Crystal, System, Functional, Remark, Result
the aqueous cleavage of the Ti-N bond of Ti(OH)3-NH2 (a cluster model of the oxidised surface of a nitride of Ti) by H2O2 (keeping its O-O bond), "3 further explicit waters, etchant at 1 mol/L, a path on which the metal first binds the new group", PBE0-D3(BJ)/SMD//B3LYP-D4, this method missed its lab check; includes the metal's uptake of water; the metal may hold too few waters, "Gibbs energy change ΔG for forming the prereaction complex from the separated reactants at 25 °C -9.9 kJ mol⁻¹; Gibbs free energy of the first transition state (Ti-O bond formation) relative to the separated reactants at 25 °C 1.9 kJ mol⁻¹; G_rel of the 1st intermediate (intact bond, new metal-bound group other than H2O, T = 25 °C, referenced to separated reactants) -3.5 kJ mol⁻¹; ΔG(separated reactants → TS2) at 25 °C (H transfer) 30.7 kJ mol⁻¹; ΔG of the second intermediate vs. separated reactants (bond intact, new ligand other than H2O on the metal, 25 °C) -12.1 kJ mol⁻¹; relative Gibbs energy of TS3 at 25 °C (Ti-O bond formation and H transfer, separated reactants = 0) -19.6 kJ mol⁻¹"
Ge-Ge bond oxidation by aqueous peracetic acid (Ge cluster model GeH2(GeH3)-GeH3), "3 additional explicit water molecules, 1 M etchant, single-step oxidation", ωB97M-V/C-PCM//B3LYP-D4, this method missed its lab check, Gibbs energy change ΔG for forming the prereaction complex from the separated reactants at 25 °C 40.5 kJ mol⁻¹; Gibbs energy ΔG of the post-reactive complex relative to the reactants at infinite separation (25 °C) -311.4 kJ mol⁻¹
Ge–Si bond-breaking step for Ge(OSiH3)(SiH3)2-SiH3 + HF2⁻ in aqueous solution (cluster model of the SiGe underlying the native oxide), "1 M etchant, 3 more waters treated explicitly, associative channel", LC-ωPBE-D3(BJ)/SMD//B3LYP-D4, this method missed its lab check, "Gibbs energy change ΔG for forming the prereaction complex from the separated reactants at 25 °C 32.6 kJ mol⁻¹; ΔG(separated reactants → TS1) for Ge-F formation with 2 H transfers at 25 °C 40.0 kJ mol⁻¹; relative Gibbs energy of the intermediate adduct (25 °C, separated reactants taken as zero) 40.3 kJ mol⁻¹; Gibbs energy of the second transition state relative to the separated reactants (Ge-F forms, Ge-Si breaks and 2 H transfers, 25 °C) 165.6 kJ/mol; Gibbs energy ΔG of the post-reactive complex relative to the reactants at infinite separation (25 °C) 4.0 kJ mol⁻¹"
Si–O bond-breaking reaction of water with Si(OH)3-OSi(OH)3 (a cluster mimicking SiO2) promoted by H2PO4⁻(aq), "1 M etchant, 3 more waters treated explicitly, associative channel", ωB97M-V/C-PCM//B3LYP-D4, this method missed its lab check, "Gibbs energy change ΔG for forming the prereaction complex from the separated reactants at 25 °C -25.3 kJ mol⁻¹; Gibbs free energy of the first transition state (Si-O bond formation and H transfer) relative to the separated reactants at 25 °C 44.6 kJ mol⁻¹; relative Gibbs energy of the intermediate adduct (25 °C, separated reactants taken as zero) 35.2 kJ mol⁻¹; ΔG‡ of the second TS (Si–O scission with H transfer, 25 °C) measured from the separated reactants 43.5 kJ mol⁻¹; Gibbs energy ΔG of the post-reactive complex relative to the reactants at infinite separation (25 °C) -3.7 kJ mol⁻¹"
HF2⁻-induced splitting of Si(OH)2F-OSi(OH)3 (SiO2 model cluster) at its Si–O bond under aqueous conditions, "1 M etchant, 3 more waters treated explicitly, associative channel", DLPNO-CCSD(T)/CBS//B3LYP-D4 plus ωB97M-V/SMD solvation, this method missed its lab check, "Gibbs energy change ΔG for forming the prereaction complex from the separated reactants at 25 °C 5.4 kJ mol⁻¹; Gibbs free energy of the first transition state (Si-F bond formation and H transfer) relative to the separated reactants at 25 °C 28.0 kJ mol⁻¹; free energy of intermediate 1 (adduct) at 25 °C with respect to the separated reactants 2.1 kJ mol⁻¹; ΔG of the second intermediate vs. separated reactants (adduct, 25 °C) 26.0 kJ mol⁻¹; TS3 free energy vs. free reactants (Si-O bond rupture, 25 °C) 37.5 kJ mol⁻¹; Gibbs energy ΔG of the post-reactive complex relative to the reactants at infinite separation (25 °C) -16.6 kJ mol⁻¹"
OH⁻-induced splitting of Ge(OH)3-OGeH3 (GeO2 model cluster) at its Ge–O bond under aqueous conditions, "1 M etchant, 3 more waters treated explicitly, associative channel", r2SCAN-D4/SMD//B3LYP-D4, this method missed its lab check, "Gibbs energy change ΔG for forming the prereaction complex from the separated reactants at 25 °C -12.9 kJ mol⁻¹; Gibbs free energy of the first transition state (Ge-O bond formation and H transfer) relative to the separated reactants at 25 °C 16.5 kJ mol⁻¹; relative Gibbs energy of the intermediate adduct (25 °C, separated reactants taken as zero) -15.7 kJ mol⁻¹; free energy of the second transition state (Ge–O bond breaking) relative to the isolated reactants at 25 °C 16.4 kJ mol⁻¹; Gibbs energy ΔG of the post-reactive complex relative to the reactants at infinite separation (25 °C) -7.0 kJ mol⁻¹"
OH⁻-induced splitting of Ge(OH)2F-SiH3 (SiGe model cluster) at its Ge–Si bond under aqueous conditions, "1 M etchant, 3 more waters treated explicitly, associative channel", PBE0-D3(BJ)/SMD//B3LYP-D4, this method missed its lab check, "Gibbs energy change ΔG for forming the prereaction complex from the separated reactants at 25 °C -2.6 kJ mol⁻¹; Gibbs free energy of the first transition state (Ge-O bond formation and H transfer) relative to the separated reactants at 25 °C 17.2 kJ mol⁻¹; relative Gibbs energy of the intermediate adduct (25 °C, separated reactants taken as zero) -19.8 kJ mol⁻¹; ΔG‡ of the second TS (Ge–Si scission with H transfer, 25 °C) measured from the separated reactants 88.8 kJ mol⁻¹; Gibbs energy ΔG of the post-reactive complex relative to the reactants at infinite separation (25 °C) -38.1 kJ mol⁻¹"
Si-O bond breaking by H2O in the water-solvated Si(OH)2F-OSiH3 cluster model of SiO2, "model with 3 extra explicit waters, reacting associatively in pure water", r2SCAN-D4/SMD//B3LYP-D4, this method missed its lab check, "Gibbs energy change ΔG for forming the prereaction complex from the separated reactants at 25 °C 2.4 kJ mol⁻¹; Gibbs free energy of the first transition state (Si-O bond formation) relative to the separated reactants at 25 °C 33.0 kJ mol⁻¹; free energy of intermediate 1 (adduct) at 25 °C with respect to the separated reactants 22.1 kJ mol⁻¹; ΔG of the second intermediate vs. separated reactants (adduct, 25 °C) 34.3 kJ mol⁻¹; ΔG(TS3, H transfer) vs. separated reactants at 25 °C 39.3 kJ mol⁻¹; Gibbs energy ΔG at 25 °C of the third intermediate (an adduct) referenced to infinitely separated reactants 45.1 kJ mol⁻¹"
"aqueous acid etch step on an oxidized Zr nitride surface (cluster ZrF3-NHZr(OH)3, Zr-N bond hydrolyzed with H3O⁺)", "extra explicit H2O: 3, etchant: 1 mol/L, reaction type: hydrolysis", r2SCAN-D4/SMD//B3LYP-D4, "this method missed its lab check; includes the metal's uptake of water; the metal may hold too few waters; forms with a further bridge, which can be much lower, were left out", Gibbs energy change ΔG for forming the prereaction complex from the separated reactants at 25 °C -158.0 kJ mol⁻¹; relative Gibbs free energy of the Zr–N cleavage TS at 25 °C (separated reactants = 0) -105.3 kJ mol⁻¹; Gibbs energy ΔG of the post-reactive complex relative to the reactants at infinite separation (25 °C) -226.1 kJ mol⁻¹
"aqueous GeF3-SiH3 + F⁻ reaction (Ge–Si cleavage, SiGe cluster model)", "1 M etchant, 3 more waters treated explicitly, associative channel", ωB97M-V/SMD//B3LYP-D4, this method missed its lab check, "Gibbs energy change ΔG for forming the prereaction complex from the separated reactants at 25 °C 41.1 kJ mol⁻¹; free energy of intermediate 1 (adduct) at 25 °C with respect to the separated reactants -15.8 kJ mol⁻¹; free energy of the second transition state (formation of the Ge–O bond) relative to the isolated reactants at 25 °C -5.6 kJ mol⁻¹; ΔG of the second intermediate vs. separated reactants (adduct, 25 °C) -5.7 kJ mol⁻¹; ΔG(separated reactants → TS3, 25 °C) for Ge–Si cleavage coupled with 2 H transfers 144.2 kJ mol⁻¹; Gibbs energy ΔG of the post-reactive complex relative to the reactants at infinite separation (25 °C) -38.9 kJ mol⁻¹"
Ge-Ge bond oxidation by aqueous peracetic acid (Ge cluster model GeH2(OH)-GeH3), "3 additional explicit water molecules, 1 M etchant, stepwise oxidation", r2SCAN-D4/SMD//B3LYP-D4, this method missed its lab check, "Gibbs energy change ΔG for forming the prereaction complex from the separated reactants at 25 °C 18.4 kJ mol⁻¹; ΔG(separated reactants → TS1) for Ge-O formation with 4 H transfers at 25 °C 63.6 kJ mol⁻¹; relative Gibbs energy of the intermediate adduct (25 °C, separated reactants taken as zero) 18.3 kJ mol⁻¹; free energy of the second transition state (formation of the Ge-O bond, cleavage of the Ge-Ge and O-O bonds and 4 hydrogen transfers) with respect to the isolated reactants at 25 °C 59.4 kJ mol⁻¹; Gibbs energy ΔG of the post-reactive complex relative to the reactants at infinite separation (25 °C) -350.9 kJ mol⁻¹"
"aqueous cleavage of the Zn-O bond of Zn(OH)(H2O)2-OIn(OH)2(H2O) (a cluster model of an oxide of In, Ga, Zn or Sn, such as IGZO or ITO) by acid hydrolysis with H3O⁺", "extra explicit H2O: 3, etchant: 1 mol/L, reaction type: hydrolysis", LC-ωPBE-D3(BJ)/SMD//B3LYP-D4, "this method missed its lab check; includes the metal's uptake of water; the metal may hold too few waters; forms with a further bridge, which can be much lower, were left out", Gibbs energy change ΔG for forming the prereaction complex from the separated reactants at 25 °C -46.4 kJ mol⁻¹; relative Gibbs free energy of the Zn–O cleavage TS at 25 °C (separated reactants = 0) -16.8 kJ mol⁻¹; Gibbs energy ΔG of the post-reactive complex relative to the reactants at infinite separation (25 °C) -33.2 kJ mol⁻¹
In–O bond cleavage in In(OH)2(H2O)-OIn(OH)2(H2O) (a cluster model of In2O3) by HBr in aqueous solution, "1 M pre-complexed etchant, +3 explicit H2O, new metal-ligand bond forms first", ωB97M-V/C-PCM//B3LYP-D4, "this method missed its lab check; includes the metal's uptake of water; the metal may hold too few waters; forms with a further bridge, which can be much lower, were left out", Gibbs energy change ΔG for forming the prereaction complex from the separated reactants at 25 °C -102.9 kJ mol⁻¹; Gibbs free energy of the first transition state (In-Br bond formation) relative to the separated reactants at 25 °C -107.9 kJ mol⁻¹; free energy of the second transition state (In–O bond breaking) relative to the isolated reactants at 25 °C -116.1 kJ mol⁻¹; Gibbs energy ΔG of the post-reactive complex relative to the reactants at infinite separation (25 °C) -114.3 kJ mol⁻¹
the aqueous cleavage of the Si-N bond of Si(NH2)F2-NHSiH3 (a cluster model of silicon nitride) by F⁻, "3 further explicit waters, etchant at 1 mol/L, associative path", LC-ωPBE-D3(BJ)/SMD//B3LYP-D4, this method missed its lab check, "Gibbs energy change ΔG for forming the prereaction complex from the separated reactants at 25 °C 31.8 kJ mol⁻¹; Gibbs free energy of the first transition state (Si-O bond formation) relative to the separated reactants at 25 °C 59.4 kJ mol⁻¹; free energy of intermediate 1 (adduct) at 25 °C with respect to the separated reactants 30.7 kJ mol⁻¹; relative Gibbs energy of TS2 (2 H transfers, 25 °C, separated reactants = 0) 49.9 kJ mol⁻¹; ΔG of the second intermediate vs. separated reactants (adduct, 25 °C) 23.3 kJ mol⁻¹; ΔG(TS3, 2 H transfers) vs. separated reactants at 25 °C 19.8 kJ mol⁻¹"
the aqueous cleavage of the Si-N bond of Si(CH3)3-NHSiH3 (a cluster model of SiCN) by water (helped by H3PO4), "3 further explicit waters, etchant at 1 mol/L, direct path with no adduct", PBE0-D3(BJ)/SMD//B3LYP-D4, this method missed its lab check, "Gibbs energy change ΔG for forming the prereaction complex from the separated reactants at 25 °C 7.3 kJ mol⁻¹; ΔG‡ relative to separated reactants (Si-O forming, Si-N breaking, H transfer, 25 °C) 50.5 kJ mol⁻¹; Gibbs energy ΔG of the post-reactive complex relative to the reactants at infinite separation (25 °C) -26.2 kJ mol⁻¹"
splitting of Si(OSiH3)2(CH3)–OSiH3 (a cluster mimicking low-k organosilica) at the Si–O bond by HCl under aqueous conditions, "extra explicit H2O: 3, etchant: 1 mol/L, preassociated, pathway: direct, no adduct", r2SCAN-D4/SMD//B3LYP-D4, this method missed its lab check, "Gibbs energy change ΔG for forming the prereaction complex from the separated reactants at 25 °C 34.0 kJ mol⁻¹; ΔG‡ relative to separated reactants (Si–Cl forming, Si–O breaking, 2 H transfers, 25 °C) 101.2 kJ mol⁻¹; Gibbs energy ΔG of the post-reactive complex relative to the reactants at infinite separation (25 °C) 78.2 kJ mol⁻¹"
oxidation of the Si–Si bond in the silicon cluster model SiH2(SiH3)-SiH3 by ClO⁻ in aqueous solution, "3 additional explicit water molecules, 1 M etchant, stepwise oxidation", r2SCAN-D4/SMD//B3LYP-D4, this method missed its lab check, "Gibbs energy change ΔG for forming the prereaction complex from the separated reactants at 25 °C 39.8 kJ mol⁻¹; Gibbs free energy of the first transition state (Si-O bond formation) relative to the separated reactants at 25 °C 52.8 kJ mol⁻¹; relative Gibbs energy of the intermediate adduct (25 °C, separated reactants taken as zero) 42.2 kJ mol⁻¹; Gibbs energy of the second transition state relative to the separated reactants (Si-O forms, Si-Si breaks and O-Cl breaks, 25 °C) 36.6 kJ/mol; Gibbs energy ΔG of the post-reactive complex relative to the reactants at infinite separation (25 °C) -427.0 kJ mol⁻¹"
the aqueous cleavage of the Si-Br bond of Si(SiH3)3-Br (a cluster model of silicon after a halogen's etch) by HF, "3 further explicit waters, etchant at 1 mol/L, associative path", ωB97M-V/SMD//B3LYP-D4, this method missed its lab check, "Gibbs energy change ΔG for forming the prereaction complex from the separated reactants at 25 °C 28.4 kJ mol⁻¹; ΔG(separated reactants → TS1) for Si-F formation with 2 H transfers at 25 °C 32.2 kJ mol⁻¹; relative Gibbs energy of the intermediate adduct (25 °C, separated reactants taken as zero) -2.8 kJ mol⁻¹; Gibbs energy ΔG of the post-reactive complex relative to the reactants at infinite separation (25 °C) -11.1 kJ mol⁻¹"
the aqueous cleavage of the Si-N bond of Si(OH)2-NH in the ring Si(OH)2NH(SiH2NH)3 (a cluster model of silicon nitride) by F⁻, "3 further explicit waters, etchant at 1 mol/L, associative path", r2SCAN-D4/SMD//B3LYP-D4, this method missed its lab check, "Gibbs energy change ΔG for forming the prereaction complex from the separated reactants at 25 °C 10.6 kJ mol⁻¹; Gibbs free energy of the first transition state (Si-F bond formation) relative to the separated reactants at 25 °C 29.9 kJ mol⁻¹; free energy of intermediate 1 (adduct) at 25 °C with respect to the separated reactants 22.5 kJ mol⁻¹; ΔG(separated reactants → TS2) at 25 °C (H transfer) 60.8 kJ mol⁻¹; ΔG of the second intermediate vs. separated reactants (adduct, 25 °C) 60.3 kJ mol⁻¹; Gibbs energy ΔG at 25 °C of the third intermediate (an adduct) referenced to infinitely separated reactants 59.6 kJ mol⁻¹"
the aqueous cleavage of the Ge-Sn bond of GeF3-SnH3 (a cluster model of GeSn) by HF2⁻, "3 further explicit waters, etchant at 1 mol/L, associative path", PBE0-D3(BJ)/SMD//B3LYP-D4, this method missed its lab check, "Gibbs energy change ΔG for forming the prereaction complex from the separated reactants at 25 °C 33.2 kJ mol⁻¹; Gibbs free energy of the first transition state (Ge-F bond formation and H transfer) relative to the separated reactants at 25 °C 32.4 kJ mol⁻¹; free energy of intermediate 1 (adduct) at 25 °C with respect to the separated reactants 8.3 kJ mol⁻¹; ΔG_TS2 (Ge-F bond forming + H transfer, T = 25 °C, relative to the free reactants) 30.7 kJ mol⁻¹; ΔG of the second intermediate vs. separated reactants (adduct, 25 °C) 27.0 kJ mol⁻¹; TS3 free energy vs. free reactants (Ge-Sn bond rupture, 25 °C) 113.5 kJ mol⁻¹"
"aqueous reaction Si(NHSiH3)(OSiH3)(OH)-OSiH3 + H3O⁺ (acid hydrolysis of the Si-O bond, silicon oxynitride cluster model)", "1 M etchant, 3 more waters treated explicitly, associative channel", ωB97M-V/SMD//B3LYP-D4, this method missed its lab check, "Gibbs energy change ΔG for forming the prereaction complex from the separated reactants at 25 °C 30.4 kJ mol⁻¹; Gibbs free energy of the first transition state (Si-O bond formation) relative to the separated reactants at 25 °C 46.4 kJ mol⁻¹; free energy of intermediate 1 (adduct) at 25 °C with respect to the separated reactants 30.8 kJ mol⁻¹; ΔG of the second intermediate vs. separated reactants (adduct, 25 °C) 43.0 kJ mol⁻¹; ΔG(TS3, H transfer) vs. separated reactants at 25 °C 48.7 kJ mol⁻¹; Gibbs energy ΔG at 25 °C of the third intermediate (an adduct) referenced to infinitely separated reactants 45.8 kJ mol⁻¹"
the aqueous cleavage of the Si-O bond of Si(OH)3-OGe(OH)3 (a cluster model of SiGe's oxide) by OH⁻, "3 further explicit waters, etchant at 1 mol/L, associative path", r2SCAN-D4/SMD//B3LYP-D4, this method missed its lab check, "Gibbs energy change ΔG for forming the prereaction complex from the separated reactants at 25 °C -36.8 kJ mol⁻¹; Gibbs free energy of the first transition state (Si-O bond formation and H transfer) relative to the separated reactants at 25 °C 11.9 kJ mol⁻¹; relative Gibbs energy of the intermediate adduct (25 °C, separated reactants taken as zero) -8.7 kJ mol⁻¹; free energy of the second transition state (Si–O bond breaking) relative to the isolated reactants at 25 °C 12.2 kJ mol⁻¹; Gibbs energy ΔG of the post-reactive complex relative to the reactants at infinite separation (25 °C) -30.0 kJ mol⁻¹"
OH⁻-induced splitting of Sn(OH)3-OSn(OH)3 (SnO2 model cluster) at its Sn–O bond under aqueous conditions, "no further explicit waters, etchant at 1 mol/L, hydrolysis", ωB97M-V/SMD//B3LYP-D4, "this method missed its lab check; includes the metal's uptake of water; the metal may hold too few waters; with so few waters the separated reactants lie too high, so the etchant seems too reactive; forms with a further bridge, which can be much lower, were left out", Gibbs energy change ΔG for forming the prereaction complex from the separated reactants at 25 °C -122.7 kJ mol⁻¹; relative Gibbs free energy of the Sn–O cleavage TS at 25 °C (separated reactants = 0) -23.8 kJ mol⁻¹; Gibbs energy ΔG of the post-reactive complex relative to the reactants at infinite separation (25 °C) -36.5 kJ mol⁻¹
aqueous cleavage of the Si-Si bond of SiH3-SiH3 (a cluster model of silicon) by water (helped by HF), "1 M etchant, +3 explicit H2O, direct reaction, no adduct formed", DLPNO-CCSD(T)/CBS//B3LYP-D4 plus ωB97M-V/SMD solvation, this method missed its lab check, "Gibbs energy change ΔG for forming the prereaction complex from the separated reactants at 25 °C 30.5 kJ mol⁻¹; relative free energy of the TS (Si-O formation, Si-Si cleavage and 5 H transfers, separated reactants = 0, 25 °C) 152.8 kJ mol⁻¹; Gibbs energy ΔG of the post-reactive complex relative to the reactants at infinite separation (25 °C) -41.5 kJ mol⁻¹"